First-principles data

We ran r2SCAN meta-GGA on monoclinic Zr$_{3}$HfN in Cm and found that its single-crystal elastic constant C46 is 0.3 GPa. When orthorhombic ZnCa$_{2}$Si$_{3}$ in Fmmm is calculated with r2SCAN meta-GGA, the electric field gradient (EFG) V$_{zz}$ at zinc nuclei is 4.13 ×10²¹ V/m², the (V$_{xx}$ − V$_{yy}$)/V$_{zz}$ at the Zn site is 0.07, the unsigned quadrupole coupling constant (QCC) of Zn is 12.2 MHz and the highest pure quadrupole resonance frequency of zinc is 3.65 MHz. When KTlSr2Br6 in R3 is calculated with r²SCAN+rVV10, the ⟨V$_{Bader}$⟩(K) is 22.4 Å3, the ⟨V$_{Bader}$⟩(Tl) is 34.7 Å3, the ⟨V$_{Bader}$⟩(Sr) is 19.6 Å3 and the ⟨V$_{Bader}$⟩(Br) is 45.0 Å3. When orthorhombic Mn$_{2}$BO$_{3}$F in Pnma is calculated with r²SCAN+U, the mean atomic volume is 11 Å^3/atom. When K5H4Cl in R-3m is calculated with r2SCAN meta-GGA, the E above hull is 10 meV atom⁻¹, the E$_{coh}$ per atom is 2.16 eV per atom and the density is 1.59 g/cm³. We ran HSE06 hybrid DFT on triclinic K$_{3}$Ge(OH)S$_{3}$·H$_{2}$O in P-1 and found that its calculated E$_{g}$ (direct) is 4.37 eV and its calculated E$_{g}$^SOC is 4.28 eV. As measured, it has a band gap of 3.7 eV (triclinic). We ran r2SCAN meta-GGA on La6CuAu in I4/mmm and found that its ⟨V$_{Bader}$⟩(La) is 32.5 Å3, its ⟨V$_{Bader}$⟩(Cu) is 26.9 Å3 and its ⟨V$_{Bader}$⟩(Au) is 33.2 Å3. We ran r2SCAN meta-GGA on rhombohedral Sc$_{8}$OSe$_{4}$S$_{3}$ in R-3m and found that its bare conduction-electron plasma energy E$_{p}$ is 2.33 eV, its minimum principal-axis bare plasma energy ħω_p,min is 1.37 eV, its lowest-energy plasmon is 18.88 eV, its Q$_{LSP}$ (−ε′/ε″) at 633 nm is 0.32, its solar absorptivity of the opaque material is 46 % and its T$_{lum}$ (film thickness 10 nm) is 50 %. When K4CdPd3O8 in C2/m is calculated with r2SCAN meta-GGA, the mean atomic volume is 14 Å^3/atom. We ran r2SCAN meta-GGA on orthorhombic CuSbOTe in Pbcm and found that its d$_{NN}$(Sb–O) is 2.10 Å and its d$_{NN}$(Cu–Te) is 2.59 Å. When CsCoOsP2 in I-4m2 is calculated with r2SCAN meta-GGA, the ⟨V$_{Bader}$⟩(Cs) is 32.9 Å3, the ⟨V$_{Bader}$⟩(Co) is 12.1 Å3, the ⟨V$_{Bader}$⟩(Os) is 19.3 Å3 and the ⟨V$_{Bader}$⟩(P) is 21.5 Å3. We ran r2SCAN meta-GGA on Ag3Au4Sn in I4/mmm and found that its Im ε$_{inter}$ at ħω = 0.5 eV is 61, its Im ε$_{inter}$ at ħω = 0.75 eV is 62, its Im ε$_{inter}$ at ħω = 1 eV is 38, its Im ε$_{inter}$ at ħω = 1.25 eV is 21, its Im ε$_{inter}$ at ħω = 1.5 eV is 17 and its Im ε$_{inter}$ at ħω = 2 eV is 12. When orthorhombic CrBeCs$_{2}$Se$_{4}$ in Fddd is calculated with r²SCAN+rVV10, the net magnetization is 0.2 μ_B/atom. When cubic Ga$_{2}$Co$_{3}$MnV$_{2}$ in Pn-3m is calculated with r2SCAN meta-GGA, the Im ε$_{inter}$ at ħω = 0.5 eV is 38, the Im ε$_{inter}$ at ħω = 0.75 eV is 35, the Im ε$_{inter}$ at ħω = 1 eV is 27, the Im ε$_{inter}$ at ħω = 1.25 eV is 24, the Im ε$_{inter}$ at ħω = 1.5 eV is 20 and the Im ε$_{inter}$ at ħω = 2 eV is 26. When tetragonal Pd$_{3}$NiLa$_{2}$Sb$_{4}$ in P-4m2 is calculated with r2SCAN meta-GGA, the bare conduction-electron plasma energy E$_{p}$ is 3.69 eV, the minimum principal-axis bare plasma energy ħω_p,min is 2.91 eV, the lowest-energy plasmon is 14.23 eV, the solar absorptivity of the opaque material is 45 %, the T$_{lum}$ (film thickness 10 nm) is 30 % and the hyperbolic window width is 0.00 eV. We ran r2SCAN meta-GGA on trigonal V$_{10}$Ge$_{6}$B in P-31m and found that its bulk modulus is 172 GPa. We ran r2SCAN meta-GGA on Cu3Au3Ga in P63/m and found that its density of states at the Fermi level is 0.26 per eV per atom. We ran HSE06 hybrid DFT on triclinic Fe$_{4}$MnBi$_{5}$O$_{15}$ in P1 and found that its calculated E$_{g}$^SOC is 2.68 eV. When rhombohedral Ni$_{4}$BiO$_{8}$ in R-3 is calculated with r²SCAN+U, the Bi 6s PDOS per atom integrated over occupied states is 1.2, the occupied Bi 6s band center relative to the Fermi level is -9.63 eV, the Bi 6p PDOS per atom integrated over occupied states is 1.1, the occupied Bi 6p band center relative to the Fermi level is -5.17 eV, the Ni 3d PDOS per atom integrated over occupied states is 8.1 and the occupied Ni 3d band center relative to the Fermi level is -3.48 eV. When monoclinic AlAcNa$_{2}$H$_{8}$ in P2/m is calculated with r²SCAN + spin-orbit coupling, the r2SCAN band gap with spin-orbit coupling is 1.89 eV. When PaIBr2 in Imm2 is calculated with r²SCAN+rVV10, the E above hull is 64 meV atom⁻¹, the E$_{coh}$ per atom is 4.22 eV per atom, the density is 5.92 g/cm³ and the formation energy E$_{f}$ calculated with spin–orbit coupling (SOC) is -1.373 eV per atom. When orthorhombic Zn$_{5}$Au$_{4}$Ca$_{2}$ in Fmmm is calculated with r2SCAN meta-GGA, the single-crystal elastic constant C11 is 117 GPa, the single-crystal elastic constant C12 is 56.2 GPa, the single-crystal elastic constant C13 is 76.3 GPa, the single-crystal elastic constant C22 is 106 GPa, the single-crystal elastic constant C23 is 69.5 GPa and the single-crystal elastic constant C33 is 146 GPa. We ran r²SCAN+U+rVV10 on triclinic VCl$_{3}$ (vanadium(III) chloride) in P-1 and found that its ⟨V$_{Bader}$⟩(V) is 9.3 Å3 and its ⟨V$_{Bader}$⟩(Cl) is 27.7 Å3. When CsC6HO4Cl2·2H2O in P21/c is calculated with r²SCAN + spin-orbit coupling, the r2SCAN band gap with spin-orbit coupling is 1.31 eV.